Simulation summary

YZrZn4 [F-43m]
functional: r²SCAN
calculated VBM–CBM gap: 0.00 eV

Ca2CoWO6 [R3]
functional: r²SCAN+U
W–O nearest-neighbor distance: 1.90 Å
Co–O nearest-neighbor distance: 2.05 Å
Ca–O nearest-neighbor distance: 2.30 Å